r2SCAN+rVV10 gives the band of the Si-O stretch of OH bonded to Si (mixed with the bend of OH bonded to Si; motion of the slab's own bonds; 8 modes per cell) at the reacting site after the step O-MoOCl3* + H2O → O-MoOCl2(OH)* + HCl (earlier: MoOCl4 binds at O-H and loses Cl as HCl) on α-cristobalite SiO2(101) with 4.9 single silanols per nm² (1.6 nm² cell) (remark: such values missed their lab check in r2SCAN+rVV10; the product may have lower forms) a harmonic wavenumber of the lowest mode in the band of 882 cm⁻¹, a harmonic vibrational frequency of the band's highest mode of 960 cm⁻¹, a vibrational wavenumber (harmonic, probing field normal to the surface) of 918 cm⁻¹ and a harmonic IR band position for light polarized parallel to the surface of 908 cm⁻¹.
r2SCAN+rVV10 gives the band of the bend of OH bonded to two Hf (the highest in wavenumber of 4 such; 3 modes per cell) at the reacting site before the step O-H* + (O)2HfCl2* → (O)3HfCl* + HCl (earlier: HfCl4 binds at O-H and loses Cl as HCl, then the grafted group loses Cl as HCl to another O-H; one surface proton had also moved) on hydroxyl-covered monoclinic HfO2(001) with 7.6 bridged OH groups per nm² (1.1 nm² surface cell) (remark: such values missed their lab check in r2SCAN+rVV10) a harmonic wavenumber of the lowest mode in the band of 1137 cm⁻¹ and a harmonic vibrational frequency of the band's highest mode of 1168 cm⁻¹.
r2SCAN+rVV10 predicts that the band of the rock of NH2 bonded to Si (6 modes per cell) at the reacting site before the step N-H* + HfBr4 → N-HfBr3* + HBr on β-Si3N4(0001) with 6.0 NH2 and 6.0 NH per nm² (1.5 nm² cell) (remark: such values missed their lab check in r2SCAN+rVV10) has a harmonic wavenumber of the lowest mode in the band of 871 cm⁻¹, a harmonic vibrational frequency of the band's highest mode of 901 cm⁻¹, a vibrational wavenumber (harmonic, probing field normal to the surface) of 899 cm⁻¹ and a harmonic IR band position for light polarized parallel to the surface of 880 cm⁻¹.